Sb substituting for Ru in amorphous Ru₃₇Ta₃₇N₂₆, site-averaged; r2SCAN (remark: a learned potential made the glass); atoms-in-molecules (AIM) charge on Sb: -0.21 e; Sb Bader volume: 19.1 Å3; magnetic moment on Sb: 0 Bohr magnetons; distance from Sb to its nearest neighbor: 2.61 Å
amorphous Ga-Zn mixed oxide with a molar Ga-to-Zn ratio of 1:1, O atom (bonded to 1 Ga and 2 Zn; 2.69 Å from the defect) at an O vacancy holding one H (charge -1; as H on metal; the missing O was bonded to 2 Ga and 1 Zn; nearest metals Ga at 1.4 Å, Ga at 2.0 Å, Zn at 2.0 Å, Ga at 3.3 Å and Ga at 3.5 Å); LAK on r2SCAN geometries (remark: such values missed their lab check; a learned potential made the glass; metals trap two of the electrons; includes a lasting rearrangement of the glass); ¹⁷O QCC (C_Q): 4.44 MHz
antimony(III) telluride, Sb PKA, tetradymite-type (R-3m), 6-fold Te coordination of the PKA, 140 atoms, 0 K, r2SCAN+rVV10 lattice constants, PKA direction [-0.38 -0.62 1 0.15] in four-index hexagonal notation, 31° from the nearest PKA→neighbour bond vector, passing 1.5 Å from the Te atom 2.6 Å along its path, one run with E_PKA = 7.57 eV; r2SCAN molecular dynamics; displacement of the primary knock-on atom from its lattice site at 8.04 fs: 0.28 Å; displacement of the primary knock-on atom from its lattice site at 11.33 fs: 0.39 Å; displacement of the primary knock-on atom from its lattice site at 18.08 fs: 0.61 Å; displacement of the primary knock-on atom from its lattice site at 25.28 fs: 0.83 Å; displacement of the primary knock-on atom from its lattice site at 38.17 fs: 1.15 Å; displacement of the primary knock-on atom from its lattice site at 55.1 fs: 1.42 Å
MoCl₅ on the 2×1 reconstructed Ge(100) surface terminated by one H per dimer atom, molecular adsorption, coverage 0.78 nm⁻²; r2SCAN+rVV10 (remark: the gap nearly closes, so it's sensitive to the cell and method); adsorbate charge state from Bader charge analysis (net charge, electron gain negative): -0.52 e; vacuum level shift ΔE_vac due to adsorption: 1.12 eV; absolute value of the Hirshfeld magnetic moment on the adsorbate: 1.38 Bohr magnetons
wurtzite gallium(III) nitride (P6₃mc, No. 186), zinc interstitial, neutral charge state; r2SCAN + T-matrix (remark: not checked against measurements); f_res,min from the phonon scattering phase shifts, sharp or broad resonance: 2.9 THz
O vacancy near the interface of HfO2/SiO2 on Si(001) (model 2), 2.8 Å inside a-SiO₂, from interface 3, the second interface of SiO₂ with HfO₂, at a 2-fold Si-coordinated site; HSE06 (remark: one site in one model; shallow levels aren't counted); stable charge state throughout the Si band gap: 0.00 e
N₂H₄* decomposition to NH₂NH* and H* on the (111) face of iridium carrying 1.9 acetylacetonate groups per square nanometer, 1.61 nm² cell, acac: acetylacetonate; harmonic transition-state theory on r2SCAN+rVV10//rev-vdW-DF2 (remark: the same calculation in rev-vdW-DF2 missed its lab check on clean surfaces' barriers; any barrier to entering the layer is left out); log10(reaction probability per collision from the gas) at 300 °C, site blocking by the layer ignored: 0.0
free-standing α-Al₂O₃ in the corundum structure (R-3c, (10-10) slab, thickness = 12 cation layers), Miller indices refer to a 4.8 × 4.8 × 13.0 Å cell, 2 O per 62 Å² cell on each surface replaced by 2 F each; r2SCAN+rVV10 (remark: not checked against measurements); layer-averaged bond length for cation layer 1 (layer 1 outermost, both faces averaged): 1.822 Å; layer-averaged bond length for cation layer 2 (layer 1 outermost, both faces averaged): 1.877 Å; layer-averaged bond length for cation layer 3 (layer 1 outermost, both faces averaged): 1.888 Å; layer-averaged bond length for cation layer 4 (layer 1 outermost, both faces averaged): 1.900 Å; layer-averaged bond length for cation layer 5 (layer 1 outermost, both faces averaged): 1.899 Å; layer-averaged bond length for cation layer 6 (layer 1 outermost, both faces averaged): 1.898 Å
the reaction HCOOH* → COOH* + H* on Pt(111); harmonic transition-state theory on rev-vdW-DF2 (remark: this method missed its lab check on barriers); log10 of the forward rate constant in s⁻¹ at 200 °C: 6.8; log10 of the forward rate constant in s⁻¹ at 300 °C: 7.9; log10 of the forward rate constant in s⁻¹ at 400 °C: 8.7; log10 of the reverse rate constant in s⁻¹ at 300 °C, per site at unit coverages: 3.5; log₁₀ of the surface reaction probability per collision from the gas phase at 300 °C: -3.3
diffusion of the interstitial O in bulk NiAl; rev-vdW-DF2 (remark: the same calculation in r2SCAN missed its lab check); migration energy: 0.12 eV
aqueous oxidation of the Si-Ge bond of Si(OH)-Ge at a corner of a ten-atom cage cut from silicon and capped with H, as on a (111) face, with Si elsewhere (a cluster model of SiGe) by peracetic acid, 3 extra explicit H2O, [etchant] = 1 M, multistep oxidation pathway; r2SCAN-D4/SMD//B3LYP-D4 (remark: this method missed its lab check); G(reactant complex) − G(separated reactants) at 25 °C: 15.3 kJ/mol; ΔG at 25 °C from the separated reactants to the first transition state (Si–O bond formation with hydrogen transfer): 64.1 kJ/mol; ΔG(separated reactants → intermediate adduct) at 25 °C: 58.4 kJ/mol; ΔG‡ of TS2 measured from the separated reactants at 25 °C (Ge–O formation with Si–Ge and O–O scission): 51.5 kJ/mol; G(product complex) − G(separated reactants) at 25 °C: -406.7 kJ/mol
amorphous SiO₂ on an amorphous InGaZnO₄ substrate (structural model 2), Ga atom (bonded to 5 O at 1.79 to 2.16 Å; 2.7 Å from the defect's centre; 4.7 Å into the amorphous InGaZnO4 from the interface) at an O vacancy with added N (charge +5; 2.8 Å into the amorphous InGaZnO4 from the interface) in a stack; r2SCAN ΔSCF on HSE06 geometries (remark: atoms' shifts narrowly missed their lab check; one small model of the interface; includes a wider rearrangement of the stack; an unsure alignment; atoms move off their sites; the defect has rebonded away from its first site); change in the same atom's Ga 2p binding energy on introducing the defect: 1.03 eV
P42/nmc tetragonal Hf₀.₅Zr₀.₅O₂ containing 6.25% lanthanum and 6.25% tantalum on the metal sites, in-plane lattice fixed to the polar phase's (001) plane at -2% biaxial strain, most stable orientation of this phase, one Hf₁₄Zr₁₄La₂Ta₂O₆₄ special quasirandom structure; r2SCAN+rVV10; effective CN of Zr: 6.6
reaction MoCl₅* → MoCl₄* + Cl* on Si-terminated tetragonal MoSi₂(112) precovered with 6.5 CH₃ per nm², 1.24 nm² of surface per periodic cell; r2SCAN+rVV10//rev-vdW-DF2 (remark: the same calculation in rev-vdW-DF2 missed its lab check on clean surfaces' barriers; the layer has a lower arrangement that the search missed; the surface itself rearranges; may include a further rebuilding of the surface; it binds differently on the clean surface); change in apparent activation energy relative to the clean surface, both measured from the gas phase: 2.71 eV
removal of N₂ from gaseous Fe(CO)₄(N₂) to leave Fe(CO)₄; B2GP-PLYP-D3(BJ)//ωB97X-D3(BJ) (remark: not checked against measurements; the double hybrid and the other functionals disagree; a ground state's spin is unsure; spin-contaminated); bond dissociation energy D_0: 1.94 eV
C_Si defect near the polar-face SiO₂/4H-SiC interface, 2.3 Å deep in a-SiO₂ on C-face 4H-SiC (000-1), interface 2, 4 O neighbours; HSE06 (remark: one site in one model; a metastable level; includes a wider rearrangement of the stack; involves a charge that breaks a bond of the interface's own; not converged with the cell's size; this method missed its lab check); Fermi level above the 4H-SiC VBM at which charge states 0 and -1 have equal formation energy: 2.96 eV; 0/-1 ionization level below the CBM of 4H-SiC: 0.18 eV; ε(0/-1) − E_VBM, a-SiO₂: 5.22 eV; (0/-1) charge transition level below the CBM of amorphous SiO₂: 2.25 eV; Fermi level above the 4H-SiC VBM at which charge states -1 and -2 have equal formation energy: 2.49 eV; -1/-2 ionization level below the CBM of 4H-SiC: 0.65 eV
amorphous In-Ga-Zn oxide (In:Ga:Zn = 4:1:1), O atom (bonded to 1 In, 1 Ga and 1 Zn; 2.83 Å from the defect) at an O vacancy holding two H (charge +2; as one H on metal and a hydroxyl; the missing O was bonded to 3 In and 1 Zn; nearest metals In at 2.1 Å, In at 2.3 Å, Zn at 2.3 Å, In at 2.6 Å and Ga at 3.3 Å); r2SCAN (remark: such values missed their lab check; a learned potential made the glass); ¹⁷O QCC (C_Q): 4.80 MHz; η (EFG): 0.47
B-niobium(V) oxide, iron interstitial, each chemical potential set to the energy per atom of the pure element; rev-vdW-DF2 with HSE06 band edges (remark: a lower state may be missing; not checked against measurements); defect formation enthalpy with the Fermi energy at midgap: -1.72 eV; most stable charge state with the Fermi level at midgap: 3 e
3C-silicon carbide, copper-for-silicon substitution, q = -1, S = 2/2, without phonon–carrier scattering, n_def = 1×10²⁰ cm⁻³; HSE06 (partly with r2SCAN force constants) + T-matrix and Boltzmann transport (remark: the same calculation in r2SCAN missed its lab check on dopants that give free carriers; the defect's scattering is probably a little low; leaves out scattering by the defect's spin or reorientation; rough, as its electronic state depends on the k-points); mean defect scattering rate of 2 THz phonons: 9.1 ns⁻¹; mean defect scattering rate of 3 THz phonons: 230 ns⁻¹; mean defect scattering rate of 4 THz phonons: 410 ns⁻¹; mean defect scattering rate of 6 THz phonons: 250 ns⁻¹; mean defect scattering rate of 8 THz phonons: 140 ns⁻¹; mean defect scattering rate of 12 THz phonons: 110 ns⁻¹
wurtzite AlN co-doped with Li (12.5% of cation sites) and Hf (25% of cation sites), zero stress, single Al₃₀Hf₁₂Li₆N₄₈ SQS, homogeneous polarization switching via the nonpolar h-BN-like phase; PBEsol (remark: not checked against measurements); ferroelectric switching energy barrier: 21.8 meV per formula unit; energy of the switched state relative to the initial state, with the dopant sites unchanged: 2.5 meV per formula unit; c-axis spontaneous polarization, half the polarization change on switching: 96.2 μC/cm²
Pca2₁ ZrO₂ with 12.5% Ce on the cation sites, in-plane lattice fixed to the polar phase's (111) plane at +2% biaxial strain, most stable orientation of this phase, one Zr₂₈Ce₄O₆₄ special quasirandom structure; PBEsol (remark: not checked against measurements); energy above the polar Pca2_1 film: 0.0 meV per formula unit
extra Ta atom in organosilicate glass (SiCOH) with CH₂ as a quarter of its bridges, net charge +3, Fermi energy at midgap, cell average over ground-state sites; r2SCAN+rVV10 on r2SCAN geometries (remark: not checked against measurements; the glass is a bond-switching model); heat of solution relative to bulk Ta: 8.21 eV; dissolution energy with respect to a free Ta atom: -0.09 eV
vapor-phase conversion of SiH(OCH₃)₃ and AlH₃ into SiH₂(OCH₃)₂ and AlH₂(CH₃O) by exchange of ligands; PBE0-D3(BJ)//ωB97X-D3(BJ) (remark: not checked against measurements; the saddle lies below the separated products); activation enthalpy at 298 K relative to the separated reactants on the singlet surface: -46.8 kJ/mol
B1 magnesia, complex formed by an aluminum-for-magnesium substitution and the hydrogen interstitial, charge state 0, Cs symmetry; RPBE at r2SCAN's lattice; ⟨d(H–Mg)⟩ (defect H, 3 neighbors, 78-site cell, 1 k-point): 1.747 Å; shortest Al–O bond length at the defect (78-site supercell, single k-point): 1.807 Å